Calculated properties

CoNiCu intermetallic (Cm) | DFT (PBEsol) | E_form 0.08 eV/atom
Sn5C4Ge (R3m) | MS2 (remark: doubtful: it includes the strain energy of another functional's geometry) | E_form 0.75 eV/atom